Calculated properties

[GGA-PBE] Mg2BeZnTe4 [R3m]: ΔEf = -0.6 eV per atom
[GGA-PBEsol] WS₂, two-dimensional crystal, +0.5% in-plane biaxial strain: calculated direct band gap = 1.869 eV